First-principles data

- TiNb2Mo intermetallic (space group Fm-3m), (110)-oriented surface, slab thickness = 6.8 Å: DFT (LDA) E_vac − E_F 4.76 eV
- Ba8Pt3Pd2 intermetallic (space group C2/m), (110)-oriented surface, slab thickness = 7.6 Å: DFT-PBEsol (remark: doubtful: the differences between the cells may be largely numerical noise or rounding) E_vac − E_F 2.29 eV
- Zr2InAl (space group I4/mmm), (100) surface, 4.3 Å film: optB88-vdW E_vac − E_F 3.46 eV
- TiMo intermetallic (space group Pmmn), (010)-oriented surface, slab thickness = 11.0 Å: DFT-r2SCAN E_vac − E_F 3.45 eV
- AuCu3-type YTl3 (111), slab thickness = 10.8 Å: DFT (LDA) E_vac − E_F 4.08 eV
- Nb2V3Al intermetallic (space group P63/mmc), (10-10)-oriented surface, slab thickness = 4.2 Å: SG4 E_vac − E_F 3.53 eV
- CrPt5 intermetallic (space group Cmmm), (010)-oriented surface, slab thickness = 5.8 Å: DFT-PBEsol E_vac − E_F 5.45 eV
- TaWMoSi6 (space group I4mm), (110) surface, 9.1 Å film: DFT-HSE06 E_vac − E_F 4.26 eV
- LaYCo2 intermetallic (space group Amm2), (010)-oriented surface, slab thickness = 6.0 Å: WC E_vac − E_F 2.51 eV
- PtTe5 (space group Cmmm), (100) surface, 8.2 Å film: optB86b-vdW E_vac − E_F 4.82 eV
- VPdAu (space group I4mm), (110) surface, 7.8 Å film: DFT (LDA) E_vac − E_F 4.68 eV
- Ge2 Mo1 Si2 W1 (010) (space group Amm2), slab thickness = 6.9 Å: DFT (LDA) E_vac − E_F 4.59 eV
- Mn2ZnGa intermetallic (space group Fm-3m), (110)-oriented surface, slab thickness = 8.3 Å: DFT (LDA) E_vac − E_F 4.67 eV
- Ti2In2N (titanium indium nitride) (space group R-3m), (11-20)-oriented surface, slab thickness = 6.2 Å: AM05 E_vac − E_F 3.24 eV
- C54 RuAl2 (100), slab thickness = 10.6 Å: DFT (LDA) E_vac − E_F 4.74 eV
- Bi1 C4 Y8 (110) (space group C2/m), slab thickness = 10.4 Å: DFT-HSE06 E_vac − E_F 2.67 eV
- Al3 Co1 Cu2 Hf2 Zr1 (110) (space group Amm2), slab thickness = 7.5 Å: DFT-HSE06 E_vac − E_F 3.89 eV
- ScAuIn intermetallic (space group P63/mmc), (10-10)-oriented surface, slab thickness = 12.4 Å: r2SCAN+SOC E_vac − E_F 3.12 eV
- IrCo2 intermetallic (space group P-6m2), (11-20)-oriented surface, slab thickness = 6.5 Å: HISS (remark: not the ground state) E_vac − E_F 4.43 eV
- β-LiSn (space group I41/amd), (001) surface, 4.3 Å film: DFT-PBEsol E_vac − E_F 4.03 eV
- In6GaBi2 intermetallic (space group C2/m), (110)-oriented surface, slab thickness = 9.3 Å: DFT (LDA) E_vac − E_F 4.13 eV
- Pd5Au4Ag2 intermetallic (space group P-1), (100)-oriented surface, slab thickness = 4.8 Å: HSEsol E_vac − E_F 5.24 eV
- CaMgY2, (110) film, about 8 Å thick (on the ordered crystal's own axes), with Ba for the outermost Ca: DFT-PBEsol E_vac − E_F 2.73 eV
- PdNiCu2 (space group R-3m), (10-10) surface, 5.2 Å film: DFT-PBEsol E_vac − E_F 4.86 eV